First-principles data

The V_Ga–H_i pair in wurtzite gallium nitride (spin magnetic moments of 1 and 0 μB in charge states -1 and -2, respectively) was studied in HISS (remark: such values missed their lab check), where its vertical emission energy if radiative (electron capture at charge -1) equals 1.13 eV, its vertical photoionization energy (electron release from charge -2) equals 2.59 eV, its vertical emission energy if radiative (hole capture at charge -2) equals 1.47 eV and its vertical photoionization energy (hole release from charge -1) equals 2.93 eV.
The point defect Fe_i in zincblende SiGe (chemically ordered alloy, total spin moment of 3 μ_B in the +1 charge state and 2 μ_B in the 0 charge state) was studied in HSE06 (remark: such energies were too low in their lab check), where its vertical emission energy if radiative (electron capture at charge +1) equals 0.26 eV, its vertical photoionization energy (electron release from charge 0) equals 0.50 eV, its vertical emission energy if radiative (hole capture at charge 0) equals 0.59 eV and its vertical photoionization energy (hole release from charge +1) equals 0.83 eV.
The In_Hf–V_O pair in m-hafnium oxide (O site type: 3 × Hf at mean 2.08 Å, spin polarization 1 μB at q = +2 and 0 μB at q = +1) was studied in HISS (remark: such values missed their lab check), where its vertical emission energy if radiative (electron capture at charge +2) equals 4.33 eV.
Within HISS, Si on P's site in zinc-blende InP [F-43m] (net spin 1 μB at charge 0 and 0 μB at charge -1) (remark: such values missed their lab check) is found to have a vertical emission energy if radiative (electron capture at charge 0) of 1.14 eV and a vertical photoionization energy (hole release from charge 0) of 0.59 eV.
Re on Si's site in diamond cubic Si [Fd-3m] (net spin 1 μB at charge 0 and 0 μB at charge -1) was studied in HSE06 (remark: such energies were too low in their lab check), where its vertical emission energy if radiative (electron capture at charge 0) equals 0.61 eV, its vertical photoionization energy (electron release from charge -1) equals 0.72 eV, its vertical emission energy if radiative (hole capture at charge -1) equals 0.42 eV and its vertical photoionization energy (hole release from charge 0) equals 0.53 eV.
The F_i–H_i pair in alpha-quartz silica [P3221, trigonal] (spin magnetic moments of 1 and 0 μB in charge states -1 and -2, respectively) was studied in DD-r²SCAN (remark: one charge is never the lowest (negative U); the pair isn't bound at some charges; such values missed their lab check), where its vertical emission energy if radiative (electron capture at charge -1) equals 0.70 eV, its vertical photoionization energy (electron release from charge -2) equals 5.67 eV, its vertical emission energy if radiative (hole capture at charge -2) equals 4.91 eV and its vertical photoionization energy (hole release from charge -1) equals 9.89 eV.
The point defect Pd_Si in β-silicon nitride (spin magnetic moments of 2 and 1 μB in charge states -2 and -3, respectively) was studied in r2SCAN (remark: such energies were too low in their lab check), where its vertical emission energy if radiative (electron capture at charge -2) equals 0.72 eV, its vertical photoionization energy (electron release from charge -3) equals 3.17 eV, its vertical emission energy if radiative (hole capture at charge -3) equals 1.82 eV and its vertical photoionization energy (hole release from charge -2) equals 4.27 eV.
Within DD-r²SCAN, the point defect V_C in 4H-silicon carbide (cubic-like C lattice site (k), N↑ − N↓ = 1 at charge +1 and 0 at charge 0 (moments in μB), local-minimum but not lowest-energy structure at charge 0) (remark: a lower electronic state was found; such values missed their lab check) is found to have a vertical emission energy if radiative (electron capture at charge +1) of 0.83 eV, a vertical photoionization energy (electron release from charge 0) of 2.26 eV, a vertical emission energy if radiative (hole capture at charge 0) of 1.25 eV and a vertical photoionization energy (hole release from charge +1) of 2.67 eV.
The point defect V_C in cubic diamond (carbon) (spin magnetic moments of 0 and 1 μB in charge states +2 and +1, respectively) was studied in HSE06 (remark: such energies were too low in their lab check), where its vertical emission energy if radiative (electron capture at charge +2) equals 4.91 eV, its vertical photoionization energy (electron release from charge +1) equals 5.15 eV, its vertical emission energy if radiative (hole capture at charge +1) equals 0.14 eV and its vertical photoionization energy (hole release from charge +2) equals 0.39 eV.
Cu on In's site in bixbyite In2O3 [Ia-3] (on the In site with 6 O neighbours at a mean 2.19 Å, net spin 2 μB at charge 0 and 1 μB at charge -1, in a metastable form at charge 0) was studied in HISS (remark: the host also self-traps holes; such values missed their lab check), where its vertical emission energy if radiative (hole capture at charge -1) equals 0.48 eV and its vertical photoionization energy (hole release from charge 0) equals 2.56 eV.
The point defect H_i in monoclinic zirconia (μ_tot(q = 0) = 1 μB, μ_tot(q = -1) = 0 μB, q = 0 in a metastable atomic configuration) was studied in DD-r²SCAN (remark: one charge is never the lowest (negative U); such values missed their lab check), where its vertical emission energy if radiative (electron capture at charge 0) equals 1.02 eV and its vertical photoionization energy (electron release from charge -1) equals 4.68 eV.
Within DD-r²SCAN, Cu on Ge's site in diamond-cubic Ge [Fd-3m] (net spin 2 μB at charge -1 and 1 μB at charge -2) (remark: the spin is unsure; depends on the cell's size; such values missed their lab check) is found to have a vertical emission energy if radiative (electron capture at charge -1) of 0.29 eV, a vertical photoionization energy (electron release from charge -2) of 0.38 eV, a vertical emission energy if radiative (hole capture at charge -2) of 0.33 eV and a vertical photoionization energy (hole release from charge -1) of 0.42 eV.
The point defect V_Ga in monoclinic gallium oxide (gallium site having 4 oxygen neighbours, mean distance 1.84 Å, excess of spin-up over spin-down worth 2 μB at charge -1 and 1 μB at charge -2, charge -2 relaxed to a metastable form) was studied in HISS (remark: one charge is never the lowest (negative U); the host also self-traps holes; such values missed their lab check), where its vertical emission energy if radiative (hole capture at charge -2) equals 1.48 eV and its vertical photoionization energy (hole release from charge -1) equals 4.33 eV.
Mn on Hf's site in HfZrO4 [Pc] (net spin 3 μB at charge 0 and 4 μB at charge -1) was studied in HISS (remark: such values missed their lab check), where its vertical emission energy if radiative (electron capture at charge 0) equals 2.79 eV and its vertical photoionization energy (electron release from charge -1) equals 5.89 eV.
The point defect Ag_Ti in rutile titanium dioxide (μ_tot(q = -1) = 0 μB, μ_tot(q = -2) = 1 μB, q = -2 in a metastable atomic configuration) was studied in HISS (remark: the spin is unsure; a lower electronic state was found; depends on the cell's size; the host also self-traps holes; such values missed their lab check), where its vertical emission energy if radiative (hole capture at charge -2) equals 0.30 eV and its vertical photoionization energy (hole release from charge -1) equals 2.78 eV.
Interstitial C in α-Al2O3 [R-3c] (net spin 0 μB at charge 0 and 1 μB at charge -1) was studied in r2SCAN (remark: a lower electronic state was found; such energies were too low in their lab check), where its vertical emission energy if radiative (electron capture at charge 0) equals 1.44 eV, its vertical photoionization energy (electron release from charge -1) equals 4.82 eV, its vertical emission energy if radiative (hole capture at charge -1) equals 2.33 eV and its vertical photoionization energy (hole release from charge 0) equals 5.71 eV.
Within HISS, the point defect Mn_La in hexagonal lanthanum oxide (spin magnetic moments of 2 and 1 μB in charge states +4 and +3, respectively) (remark: the spin is unsure; may be a broken-symmetry spin state; such values missed their lab check) is found to have a vertical emission energy if radiative (electron capture at charge +4) of 3.70 eV.
A vacancy of In next to a vacancy of O in InGaZnO4 [P2/m] (with its cations ordered, on the In site with 6 O neighbours at a mean 2.19 Å and the O site with 3 In + 1 Zn neighbours at a mean 2.12 Å, net spin 2 μB at charge +1 and 1 μB at charge 0) was studied in DD-r²SCAN (remark: one charge is never the lowest (negative U); such values missed their lab check), where its vertical emission energy if radiative (electron capture at charge +1) equals 1.56 eV and its vertical photoionization energy (hole release from charge +1) equals 2.52 eV.